Computed values

Calculations on TiNiAl<sub>4</sub> (No. 38) with DFT-LDA yield an electronic density of states near the Fermi level (within about 0.4 eV) of 0.498 states/eV per atom.
Calculations on Zn<sub>3</sub>Ti<sub>2</sub>Ge<sub>3</sub> (No. 12) with GGA-PBE yield an electronic density of states near the Fermi level (within about 0.4 eV) of 0.406 states/eV per atom.
With PBEsol+D3(BJ), we obtain for a neutral Ge-site vacancy (site 10 of 10) in SnGe<sub>10</sub>Si (No. 6) (24-atom cell) an electronic density of states near the Fermi level (within about 0.4 eV) of 0.221 states/eV per atom.
With PBE+D3(BJ), we obtain for substitutional Cl on the Te site in PtSeTe (No. 156) (1 in 9) an electronic density of states near the Fermi level (within about 0.4 eV) of 0.370 states/eV per atom.
Calculations on substitutional Al on the Si site in CoSi<sub>2</sub> (No. 139) (under -1.2% of biaxial strain in the (001) plane, 1 in 16) with GGA-PBE yield an electronic density of states near the Fermi level (within about 0.4 eV) of 0.403 states/eV per atom.
With GGA-PBE, we obtain for a two-dimensional (2D) nanosheet of Al<sub>2</sub>TaNbTe<sub>8</sub> an electronic density of states near the Fermi level (within about 0.4 eV) of 0.386 states/eV per atom.
Calculations on a neutral N interstitial in Ga3AlN3As (P3m1) (48-atom cell) with GGA-PBEsol yield an electronic density of states near the Fermi level (within about 0.4 eV) of 0.121 states/eV per atom.
With r²SCAN, we obtain for substitutional La in body-centered cubic Ba (1 in 32) an electronic density of states near the Fermi level (within about 0.4 eV) of 1.305 states/eV per atom.
Calculations on substitutional B on the Si site (site 1 of 4) in Sn<sub>2</sub>Si<sub>4</sub>C<sub>5</sub>Ge (No. 8) (1 in 12) with PBEsol+D3(BJ) yield an electronic density of states near the Fermi level (within about 0.4 eV) of 0.027 states/eV per atom.
Calculations on a neutral interstitial B atom in TaV<sub>4</sub>Mo (No. 216) (24-atom cell) with r²SCAN yield an electronic density of states near the Fermi level (within about 0.4 eV) of 0.634 states/eV per atom.
With GGA-PBEsol, we obtain for Se (No. 221) an electronic density of states near the Fermi level (within about 0.4 eV) of 0.495 states/eV per atom.
With r²SCAN, we obtain for substitutional Sn on the As site (4-fold site) in YCuAs<sub>2</sub> (No. 129) (1 in 16) an electronic density of states near the Fermi level (within about 0.4 eV) of 0.289 states/eV per atom.
Calculations on ZrNbO4 (P-4m2) with GGA-PBEsol (remark: doubtful) yield an electronic density of states near the Fermi level (within about 0.4 eV) of 0.504 states/eV per atom.
Calculations on substitutional Zn on the Ni site (next to 4 Co, 4 Fe and 4 Ni) in Fe<sub>2</sub>Co<sub>3</sub>Ni<sub>3</sub> (No. 99) (16.7% Zn) with r²SCAN yield an electronic density of states near the Fermi level (within about 0.4 eV) of 0.664 states/eV per atom, a spin polarisation in the vicinity of the Fermi level of -58.49 %, a total magnetization of the cell of 24.59 Bohr magnetons and a maximum spin magnetic moment on a single atom of 2.929 Bohr magnetons.
Calculations on a neutral C vacancy in YLuB4C4 (P4/m) (40-atom cell) with r2SCAN+rVV10 yield an electronic density of states near the Fermi level (within about 0.4 eV) of 0.168 states/eV per atom.
With optB88-vdW, we obtain for neutral antisite Pt on the Ti sublattice in TiPt<sub>2</sub>Se<sub>6</sub> (No. 164) (36-atom cell) an electronic density of states near the Fermi level (within about 0.4 eV) of 0.266 states/eV per atom.
Calculations on substitutional Pb on the Ti site (next to 2 C and 4 N) in Ti<sub>2</sub>CN (No. 59) (25% Pb) with GGA-PBE yield an electronic density of states near the Fermi level (within about 0.4 eV) of 0.369 states/eV per atom.
With rSCAN, we obtain for ZrTiSi<sub>2</sub> (No. 26) an electronic density of states near the Fermi level (within about 0.4 eV) of 0.346 states/eV per atom.
With GGA-PBEsol, we obtain for a neutral Sb-site vacancy in AuCdSb (No. 216) (24-atom cell) an electronic density of states near the Fermi level (within about 0.4 eV) of 0.339 states/eV per atom.
Calculations on Ge<sub>3</sub>C (No. 164) with r2SCAN+D3(BJ) yield an electronic density of states near the Fermi level (within about 0.4 eV) of 0.115 states/eV per atom.
With r²SCAN, we obtain for TiMoN<sub>2</sub> (No. 187) an electronic density of states near the Fermi level (within about 0.4 eV) of 0.296 states/eV per atom.
With GGA-PBE, we obtain for a neutral In-site vacancy (10-fold site) in In<sub>5</sub>Bi (No. 166) (24-atom cell) an electronic density of states near the Fermi level (within about 0.4 eV) of 0.452 states/eV per atom.
Calculations on W substituting for Nb in Nb (Im-3m) (1 in 32) with r²SCAN (remark: doubtful) yield an electronic density of states near the Fermi level (within about 0.4 eV) of 1.301 states/eV per atom.
With GGA-PBEsol, we obtain for substitutional Ta on the Nb site in NbMoN<sub>2</sub> (No. 187) (1 in 8) an electronic density of states near the Fermi level (within about 0.4 eV) of 0.402 states/eV per atom.
Calculations on a neutral W-site vacancy in W<sub>2</sub>MoN<sub>3</sub> (No. 187) (24-atom cell) with DFT-LDA yield an electronic density of states near the Fermi level (within about 0.4 eV) of 0.445 states/eV per atom.
Calculations on a neutral Ge-site vacancy (site 6 of 9) in Ge<sub>9</sub>Sn (No. 160) (30-atom cell) with GGA-PBE yield an electronic density of states near the Fermi level (within about 0.4 eV) of 0.227 states/eV per atom.
With SCAN, we obtain for substitutional Mn on the Fe site in LiFeP (No. 129) (1 in 8) (remark: doubtful) an electronic density of states near the Fermi level (within about 0.4 eV) of 0.379 states/eV per atom, a spin polarisation in the vicinity of the Fermi level of -0.30 %, a total magnetization of the cell of 2.99 Bohr magnetons and a maximum spin magnetic moment on a single atom of 2.122 Bohr magnetons.
With GGA-PBE, we obtain for a neutral C interstitial in WTi3C4 (R-3m) (32-atom cell) an electronic density of states near the Fermi level (within about 0.4 eV) of 0.296 states/eV per atom.
With GGA-PBEsol, we obtain for HfTaO<sub>4</sub> (No. 123) (remark: doubtful) an electronic density of states near the Fermi level (within about 0.4 eV) of 0.550 states/eV per atom.
With PBE+D3(BJ), we obtain for Nb4S5Se3 (P3m1) (remark: doubtful: the average over energy may be far from the value at the Fermi level itself, and can even change the other way) an electronic density of states near the Fermi level (within about 0.4 eV) of 0.696 states/eV per atom.
With GGA-PBE, we obtain for substitutional In on the Si site in FeB-type TiSi (1 in 16) an electronic density of states near the Fermi level (within about 0.4 eV) of 0.456 states/eV per atom.
Calculations on substitutional Pd in face-centered cubic Ag (6.25% Pd) with optB88-vdW yield an electronic density of states near the Fermi level (within about 0.4 eV) of 0.278 states/eV per atom.